Relaxed structures from a DFT study of interstitial Cu at the Se core of the 30° Shockley partial in ZnSe (F-43m)

They can include metastable forms and reference structures, such as a clean host or a free molecule. Learned potentials proposed many of the starting structures, and made any amorphous part.

The defect in the dipole's cell (CuSe288Zn288, charge +3), relaxed in r2SCAN:
577
Lattice="21.4935 -19.6491 0.9503 20.2659 19.6491 -1.1305 0 0 16.0278" pbc="T T T"
Zn 27.24 10.239 -0.556
Se 11.01 9.387 -0.504
Se 24.942 9.408 -0.451
Se 27.229 12.68 -0.535
Zn 24.968 6.965 -0.422
Se 17.994 9.394 -0.372
Zn 13.335 10.199 -0.418
Zn 20.307 10.208 -0.383
Se 13.349 12.668 -0.427
Se 20.303 12.662 -0.372
Zn 15.678 13.472 -0.365
Zn 22.612 13.483 -0.42
Se 22.643 15.935 -0.363
Zn 15.799 3.679 -0.257
Zn 22.744 3.685 -0.257
Se 15.713 6.129 -0.348
Se 22.676 6.13 -0.347
Zn 18.03 6.94 -0.33
Zn 18.051 16.766 -0.287
Se 20.454 2.855 -0.223
Se 25.25 -0.429 -0.057
Zn 13.697 0.422 -0.067
Zn 20.623 0.41 -0.067
Zn 27.495 0.46 -0.087
Se 11.399 -0.432 0.001
Se 18.329 -0.412 -0.048
Se 16.159 -3.677 0.133
Se 23.119 -3.687 0.106
Zn 18.464 -2.861 0.086
Zn 25.431 -2.888 0.136
Se 30.201 -3.629 0.241
Zn 11.544 -2.885 0.196
Se 27.866 -6.957 0.273
Zn 30.184 -6.128 0.344
Zn 9.276 -6.189 0.418
Se 9.261 -3.74 0.367
Zn 32.55 -2.909 0.574
Se 37.216 -3.713 0.651
Zn 4.675 -2.859 0.689
Se 4.774 -0.422 0.76
Se 32.771 -0.413 0.845
Se 39.672 -0.422 0.798
Zn 37.395 0.427 0.847
Zn 2.512 0.431 0.877
Se 37.587 2.873 1.048
Zn 5.166 3.611 1.249
Zn 33.088 3.799 1.192
Se 33.073 6.217 1.253
Zn 30.744 0.671 1.401
Se 30.761 3.037 1.444
Zn 28.42 7.024 1.438
Se 28.412 9.455 1.436
Zn 7.519 6.901 1.466
Zn 26.06 13.484 1.481
Se 9.964 2.811 1.59
Se 12.211 6.125 1.588
Se 26.141 6.157 1.578
Zn 14.536 6.939 1.644
Se 14.509 9.397 1.592
Se 21.469 9.394 1.618
Zn 16.831 10.206 1.629
Zn 23.773 10.214 1.559
Se 16.838 12.665 1.636
Se 23.761 12.662 1.573
Zn 19.156 13.483 1.637
Zn 12.279 3.672 1.682
Zn 26.172 3.72 1.661
Se 19.2 6.127 1.68
Zn 21.505 6.945 1.655
Se 19.2 15.941 1.701
Zn 21.515 16.775 1.656
Se 16.974 2.862 1.765
Se 23.909 2.854 1.754
Zn 19.281 3.678 1.769
Se 28.713 -0.41 1.942
Zn 17.147 0.417 1.93
Zn 24.071 0.41 1.929
Se 8.031 -0.555 2.001
Se 14.845 -0.406 1.955
Se 21.786 -0.421 1.951
Zn 10.257 0.394 2.013
Se 24.283 -16.779 2.11
Zn 19.643 -15.936 2.132
Se 19.626 -3.679 2.1
Zn 14.983 -2.854 2.12
Zn 21.935 -2.873 2.095
Se 19.708 -13.487 2.206
Zn 22.029 -12.669 2.206
Se 22.048 -10.215 2.22
Zn 17.42 -9.385 2.239
Se 24.359 -6.954 2.208
Se 17.382 -6.937 2.214
Zn 19.696 -6.131 2.181
Se 12.679 -3.678 2.218
Se 26.641 -3.683 2.161
Zn 28.961 -2.897 2.202
Se 26.685 -13.558 2.265
Zn 15.127 -12.631 2.277
Se 15.104 -10.192 2.305
Zn 24.371 -9.416 2.254
Zn 26.679 -6.157 2.261
Zn 12.741 -6.128 2.292
Se 29.027 -10.273 2.358
Zn 10.459 -9.393 2.428
Zn 31.34 -9.432 2.434
Se 10.435 -6.952 2.426
Se 31.352 -6.951 2.367
Zn 8.109 -2.956 2.393
Zn 33.685 -6.17 2.523
Se 33.729 -3.692 2.579
Se 5.798 -3.721 2.668
Zn 36.079 -2.894 2.661
Cu 5.74 0.529 2.719
Se 36.235 -0.428 2.839
Zn 40.857 0.426 2.796
Se 1.389 -0.414 2.898
Zn 33.99 0.467 2.871
Zn 36.483 3.725 3.065
Se 34.16 2.894 3.171
Se 6.346 2.811 3.272
Zn 31.914 7.037 3.267
Se 29.598 6.24 3.43
Zn 27.237 10.242 3.449
Zn 8.687 3.611 3.505
Zn 29.563 3.829 3.461
Se 8.7 6.08 3.494
Se 11.015 9.396 3.503
Se 27.224 12.682 3.469
Zn 11.02 6.926 3.573
Zn 24.966 6.966 3.585
Se 17.995 9.396 3.635
Se 24.939 9.409 3.556
Zn 13.34 10.204 3.588
Zn 20.308 10.211 3.623
Se 13.356 12.673 3.58
Se 20.306 12.665 3.636
Zn 15.685 13.476 3.64
Zn 22.615 13.483 3.586
Se 22.641 15.94 3.65
Se 13.478 2.864 3.713
Se 27.344 2.889 3.669
Zn 22.74 3.683 3.749
Se 15.713 6.132 3.659
Se 22.674 6.129 3.66
Zn 18.03 6.942 3.677
Zn 18.068 16.77 3.717
Se 20.449 2.854 3.785
Zn 15.796 3.682 3.752
Se 18.306 -0.41 3.949
Se 25.252 -0.429 3.947
Zn 20.606 0.407 3.935
Zn 27.496 0.464 3.919
Se 11.416 -0.422 4.04
Zn 13.705 0.426 3.952
Se 20.791 -16.773 4.121
Zn 23.123 -15.945 4.11
Se 16.138 -3.671 4.13
Se 23.122 -3.688 4.111
Zn 18.448 -2.859 4.089
Zn 25.433 -2.887 4.142
Se 23.189 -13.494 4.202
Zn 18.571 -12.66 4.216
Se 18.573 -10.211 4.236
Zn 20.89 -9.401 4.222
Se 20.865 -6.947 4.187
Zn 16.214 -6.121 4.212
Zn 23.182 -6.146 4.201
Se 30.201 -3.629 4.248
Zn 11.525 -2.872 4.225
Zn 7.43 -0.258 4.248
Se 16.253 -13.481 4.267
Zn 25.523 -12.701 4.252
Se 25.541 -10.237 4.261
Zn 13.941 -9.375 4.311
Zn 27.866 -9.435 4.346
Se 27.868 -6.957 4.28
Se 13.9 -6.93 4.294
Se 11.624 -10.178 4.424
Zn 9.268 -6.173 4.442
Zn 30.185 -6.128 4.351
Se 9.239 -3.727 4.423
Zn 32.55 -2.909 4.58
Se 37.23 -3.71 4.657
Zn 4.672 -2.88 4.702
Se 4.826 -0.41 4.827
Se 32.767 -0.413 4.85
Se 39.708 -0.419 4.796
Zn 37.422 0.425 4.85
Zn 2.508 0.464 4.899
Se 37.598 2.872 5.054
Zn 5.148 3.692 5.209
Zn 33.088 3.798 5.192
Se 33.074 6.216 5.246
Zn 30.741 0.672 5.405
Se 30.761 3.037 5.448
Zn 28.42 7.027 5.445
Se 28.412 9.458 5.442
Zn 7.524 6.912 5.476
Zn 26.06 13.463 5.49
Se 9.952 2.827 5.588
Se 12.209 6.128 5.597
Se 26.141 6.158 5.584
Se 14.509 9.397 5.6
Se 21.467 9.394 5.626
Zn 16.831 10.206 5.636
Zn 23.771 10.212 5.567
Se 16.839 12.666 5.644
Se 23.757 12.661 5.584
Zn 19.158 13.484 5.645
Zn 12.278 3.678 5.686
Zn 26.172 3.721 5.667
Se 19.198 6.126 5.688
Zn 14.535 6.939 5.652
Zn 21.503 6.944 5.662
Se 19.206 15.943 5.712
Zn 21.52 16.779 5.671
Se 16.97 2.861 5.773
Se 23.91 2.854 5.759
Zn 19.278 3.676 5.777
Se 21.786 -0.423 5.947
Se 28.712 -0.409 5.948
Zn 17.144 0.415 5.942
Zn 24.071 0.41 5.931
Se 14.84 -0.406 5.98
Se 24.286 -16.762 6.118
Zn 19.656 -15.941 6.134
Se 19.626 -3.68 6.095
Zn 14.98 -2.854 6.129
Zn 21.935 -2.874 6.097
Zn 10.351 0.451 6.054
Se 19.714 -13.492 6.211
Zn 22.036 -12.674 6.207
Se 22.05 -10.219 6.226
Zn 17.421 -9.386 6.24
Se 24.36 -6.955 6.214
Se 17.383 -6.939 6.209
Zn 19.697 -6.132 6.183
Se 12.673 -3.676 6.235
Se 26.641 -3.683 6.167
Zn 28.961 -2.896 6.208
Se 26.678 -13.507 6.275
Zn 15.128 -12.633 6.278
Se 15.105 -10.195 6.3
Zn 24.373 -9.418 6.256
Zn 26.679 -6.157 6.267
Zn 12.737 -6.128 6.302
Se 29.029 -10.264 6.369
Zn 10.455 -9.378 6.44
Zn 31.344 -9.429 6.442
Se 31.354 -6.949 6.375
Se 10.425 -6.932 6.452
Zn 33.687 -6.169 6.529
Zn 8.094 -2.991 6.467
Se 8.119 -0.524 6.457
Se 33.731 -3.692 6.585
Se 5.793 -3.737 6.685
Zn 36.081 -2.893 6.663
Se 36.236 -0.427 6.833
Zn 40.876 0.424 6.808
Se 1.421 -0.409 6.922
Zn 5.878 0.48 6.933
Zn 33.99 0.469 6.87
Zn 36.484 3.725 7.066
Se 34.16 2.896 7.174
Se 6.303 2.868 7.259
Zn 31.918 7.015 7.263
Se 29.598 6.234 7.434
Zn 8.688 3.584 7.523
Zn 29.561 3.823 7.466
Se 8.691 6.059 7.506
Se 11.011 9.386 7.512
Zn 27.242 10.238 7.459
Se 27.228 12.682 7.482
Zn 11.012 6.914 7.583
Zn 24.968 6.966 7.592
Se 17.992 9.393 7.642
Se 24.942 9.41 7.563
Zn 13.336 10.198 7.595
Zn 20.305 10.209 7.631
Se 13.352 12.667 7.587
Se 20.304 12.664 7.645
Zn 15.68 13.472 7.647
Zn 22.613 13.484 7.598
Se 13.466 2.853 7.722
Se 27.342 2.886 7.675
Se 15.707 6.126 7.667
Se 22.676 6.13 7.666
Zn 18.026 6.939 7.684
Se 22.646 15.943 7.666
Zn 18.056 16.766 7.721
Se 20.455 2.854 7.789
Zn 15.79 3.675 7.76
Zn 22.744 3.684 7.755
Se 18.33 -0.414 7.943
Zn 20.623 0.408 7.937
Zn 27.493 0.461 7.925
Se 25.249 -0.43 7.953
Zn 13.698 0.418 7.984
Se 20.793 -16.775 8.132
Zn 23.12 -15.946 8.126
Se 16.156 -3.681 8.124
Se 23.12 -3.689 8.116
Zn 18.461 -2.863 8.09
Zn 25.431 -2.888 8.148
Se 11.391 -0.425 8.118
Se 23.186 -13.494 8.212
Zn 18.571 -12.66 8.219
Se 18.571 -10.211 8.241
Zn 20.889 -9.401 8.226
Se 20.863 -6.947 8.192
Zn 16.224 -6.13 8.212
Zn 23.18 -6.148 8.207
Zn 11.535 -2.878 8.248
Se 16.252 -13.48 8.271
Zn 25.512 -12.684 8.269
Se 25.537 -10.225 8.273
Zn 13.949 -9.391 8.31
Se 27.867 -6.953 8.288
Se 13.914 -6.948 8.286
Se 30.202 -3.627 8.255
Se 11.635 -10.204 8.41
Zn 27.865 -9.429 8.355
Zn 30.185 -6.126 8.357
Zn 9.263 -6.145 8.477
Se 9.226 -3.677 8.512
Zn 32.551 -2.908 8.585
Se 37.221 -3.713 8.663
Zn 4.691 -2.905 8.722
Se 39.686 -0.421 8.785
Zn 37.405 0.427 8.847
Se 4.852 -0.439 8.92
Se 32.768 -0.412 8.852
Zn 2.544 0.433 8.956
Se 37.592 2.874 9.06
Zn 33.088 3.795 9.198
Zn 5.115 3.699 9.25
Se 33.073 6.213 9.253
Zn 30.74 0.67 9.409
Se 28.413 9.442 9.448
Se 30.76 3.035 9.454
Zn 7.521 6.912 9.483
Zn 28.419 7.013 9.451
Zn 26.059 13.44 9.505
Se 9.91 2.768 9.616
Se 12.194 6.099 9.605
Se 26.139 6.152 9.591
Se 14.501 9.385 9.606
Se 21.465 9.391 9.632
Zn 16.823 10.198 9.643
Zn 23.769 10.205 9.573
Se 23.753 12.653 9.593
Zn 12.257 3.643 9.697
Zn 26.171 3.716 9.674
Se 19.199 6.127 9.693
Zn 14.522 6.924 9.659
Zn 21.505 6.942 9.668
Se 16.83 12.658 9.65
Zn 19.148 13.477 9.653
Se 19.186 15.936 9.717
Zn 21.496 16.774 9.68
Se 16.981 2.861 9.775
Se 23.909 2.852 9.766
Zn 19.286 3.679 9.781
Zn 17.191 0.419 9.936
Zn 24.072 0.408 9.939
Se 14.903 -0.42 9.96
Se 21.787 -0.423 9.958
Se 28.711 -0.41 9.954
Se 24.273 -16.774 10.135
Zn 19.649 -15.938 10.14
Se 19.628 -3.68 10.104
Zn 15.015 -2.869 10.128
Zn 21.937 -2.874 10.105
Se 19.709 -13.489 10.217
Zn 22.03 -12.67 10.215
Se 22.047 -10.216 10.233
Zn 17.421 -9.388 10.247
Se 24.358 -6.953 10.223
Se 17.384 -6.94 10.218
Zn 19.697 -6.132 10.19
Se 12.721 -3.715 10.216
Se 26.64 -3.682 10.174
Zn 28.96 -2.897 10.215
Zn 10.338 0.426 10.174
Se 26.672 -13.504 10.285
Zn 15.127 -12.635 10.285
Se 15.104 -10.197 10.309
Zn 24.369 -9.414 10.27
Zn 12.762 -6.164 10.3
Zn 26.677 -6.156 10.276
Se 29.026 -10.265 10.375
Zn 10.469 -9.438 10.426
Zn 31.341 -9.431 10.449
Se 10.461 -7.002 10.419
Se 31.351 -6.951 10.381
Zn 33.685 -6.171 10.535
Se 33.727 -3.693 10.591
Zn 8.09 -3.049 10.6
Se 5.782 -3.759 10.716
Zn 36.076 -2.893 10.669
Se 36.23 -0.426 10.837
Zn 40.819 0.431 10.802
Se 1.344 -0.414 10.914
Zn 33.985 0.469 10.877
Zn 5.834 0.475 10.973
Zn 36.48 3.727 11.074
Se 34.157 2.895 11.182
Se 8.067 -0.59 11.259
Se 6.298 2.859 11.266
Zn 31.919 7.012 11.276
Se 29.598 6.23 11.443
Zn 29.562 3.82 11.474
Se 8.688 6.063 11.51
Se 11.009 9.385 11.517
Zn 27.236 10.212 11.468
Se 27.231 12.65 11.489
Zn 8.69 3.595 11.557
Zn 11.012 6.914 11.59
Zn 24.965 6.957 11.6
Se 17.99 9.392 11.649
Se 24.935 9.398 11.57
Zn 13.334 10.197 11.602
Zn 20.303 10.204 11.638
Se 13.348 12.666 11.593
Zn 22.602 13.471 11.607
Se 13.489 2.856 11.722
Se 27.342 2.885 11.683
Se 15.712 6.131 11.673
Se 22.673 6.126 11.673
Zn 18.029 6.94 11.69
Se 20.295 12.657 11.651
Zn 15.676 13.471 11.654
Se 22.61 15.924 11.671
Zn 18.047 16.768 11.73
Se 20.454 2.853 11.797
Zn 15.807 3.684 11.761
Zn 22.743 3.681 11.763
Zn 20.624 0.407 11.949
Zn 27.494 0.46 11.933
Se 18.33 -0.412 11.963
Se 25.249 -0.43 11.962
Zn 13.825 0.435 11.962
Se 20.778 -16.771 12.141
Zn 23.106 -15.94 12.14
Se 16.163 -3.681 12.141
Se 23.119 -3.688 12.125
Zn 18.467 -2.861 12.101
Se 11.572 -0.479 12.056
Se 23.18 -13.491 12.219
Zn 18.568 -12.659 12.227
Se 18.569 -10.209 12.249
Zn 20.887 -9.4 12.235
Se 20.862 -6.946 12.201
Zn 16.227 -6.131 12.224
Zn 23.179 -6.146 12.217
Zn 11.605 -2.938 12.236
Zn 25.431 -2.888 12.156
Se 16.249 -13.479 12.279
Zn 25.51 -12.691 12.288
Se 25.536 -10.23 12.283
Zn 13.947 -9.395 12.322
Se 13.917 -6.951 12.304
Se 27.866 -6.956 12.295
Se 30.2 -3.629 12.262
Se 11.634 -10.208 12.428
Zn 27.863 -9.433 12.364
Zn 30.183 -6.128 12.365
Se 9.36 -3.895 12.449
Zn 9.305 -6.324 12.457
Zn 32.549 -2.908 12.594
Se 37.214 -3.714 12.67
Zn 4.638 -2.91 12.732
Se 39.668 -0.42 12.797
Se 4.644 -0.443 12.862
Se 32.769 -0.413 12.862
Zn 37.391 0.428 12.857
Zn 2.395 0.46 12.958
Se 37.584 2.874 13.068
Zn 33.087 3.796 13.208
Zn 5.123 3.674 13.275
Se 33.072 6.214 13.267
Zn 30.741 0.669 13.418
Se 30.76 3.034 13.463
Zn 7.52 6.904 13.497
Zn 28.419 7.011 13.461
Se 28.414 9.44 13.46
Zn 26.068 13.469 13.503
Se 9.971 2.807 13.596
Se 12.209 6.121 13.609
Se 26.139 6.151 13.6
Se 14.505 9.394 13.614
Se 21.469 9.394 13.639
Zn 23.773 10.212 13.581
Se 23.764 12.661 13.595
Se 8.138 -0.601 13.694
Zn 12.294 3.672 13.7
Zn 26.172 3.715 13.682
Se 19.201 6.128 13.7
Zn 14.534 6.936 13.667
Zn 21.506 6.945 13.676
Zn 16.827 10.202 13.65
Se 16.829 12.66 13.657
Zn 19.146 13.476 13.661
Se 19.177 15.933 13.725
Zn 21.486 16.77 13.691
Se 16.981 2.863 13.784
Se 23.909 2.852 13.775
Zn 19.287 3.68 13.789
Zn 24.072 0.408 13.949
Se 14.897 -0.412 13.999
Se 21.787 -0.422 13.97
Se 28.711 -0.411 13.962
Zn 10.393 0.419 13.974
Zn 17.187 0.421 13.962
Se 24.256 -16.765 14.147
Se 19.628 -3.679 14.117
Zn 15.022 -2.862 14.145
Zn 21.936 -2.873 14.115
Zn 19.64 -15.934 14.152
Se 19.705 -13.486 14.226
Zn 22.028 -12.67 14.226
Se 22.046 -10.216 14.241
Se 24.357 -6.955 14.231
Se 17.383 -6.939 14.231
Zn 19.697 -6.131 14.2
Se 26.639 -3.683 14.182
Zn 28.96 -2.897 14.223
Se 26.673 -13.524 14.298
Zn 15.126 -12.634 14.296
Se 15.103 -10.196 14.322
Zn 17.419 -9.387 14.257
Zn 24.369 -9.417 14.28
Zn 12.763 -6.159 14.317
Zn 26.677 -6.157 14.283
Se 12.731 -3.709 14.252
Se 29.025 -10.272 14.382
Se 31.35 -6.953 14.388
Zn 8.13 -3.054 14.36
Zn 10.473 -9.445 14.457
Zn 31.34 -9.434 14.456
Se 10.469 -7.013 14.467
Zn 33.683 -6.172 14.543
Se 33.726 -3.694 14.599
Se 5.814 -3.728 14.686
Zn 36.075 -2.893 14.679
Zn 5.845 0.443 14.79
Zn 40.791 0.435 14.824
Se 1.3 -0.422 14.94
Se 36.231 -0.426 14.853
Zn 33.986 0.469 14.889
Zn 36.478 3.728 15.085
Se 34.156 2.896 15.193
Se 6.357 2.796 15.252
Zn 31.919 7.013 15.291
Zn 29.562 3.821 15.484
Se 8.695 6.051 15.514
Se 29.599 6.231 15.453
Zn 8.738 3.574 15.557
Zn 11.014 6.915 15.597
Se 13.48 2.86 15.732
Se 27.342 2.885 15.691
Se 20.773 -16.769 16.148
Zn 23.105 -15.938 16.157
Se 23.18 -13.489 16.229
Zn 18.568 -12.658 16.238
Zn 20.887 -9.399 16.243
Se 20.862 -6.945 16.209
Zn 16.225 -6.127 16.237
Zn 23.179 -6.146 16.224
Se 16.249 -13.478 16.29
Zn 25.515 -12.701 16.302
Se 18.568 -10.208 16.259
Se 25.538 -10.238 16.289
Zn 13.948 -9.388 16.336
Se 13.915 -6.944 16.323
Zn 27.863 -9.434 16.37
Se 11.637 -10.207 16.454
